First-principles data

Task: estimate the LAK on r²SCAN geometries result for an In atom (bonded to 5 O at 2.04 to 2.27 Å) in amorphous InGaZnO4 (cooled at 3 K/ps) (defect-free, quenched sample 1) (remark: such values missed their lab check, which had only other elements; a learned potential made the glass).
Answer: quadrupole coupling C_Q of ¹¹⁵In 188 MHz

Q: What does r²SCAN+rVV10 give for the band of the rock of CH3 bonded to Si (mixed with the antisymmetric Si-C stretch of CH3 bonded to Si; the 3rd highest in wavenumber of 3 such; 3 modes per cell) at the reacting site after the step O-H* + SiMe3(OEt) → O-SiMe3* + EtOH on amorphous SiO2 with 4.1 OH per nm² (1.5 nm² cell) (remark: such values missed their lab check in r2SCAN+rVV10; one small patch, and a learned potential made the glass; the product may have lower forms)?
A: The harmonic wavenumber of the band's lowest mode is 673 cm-1 and the harmonic wavenumber of the band's highest mode is 697 cm-1.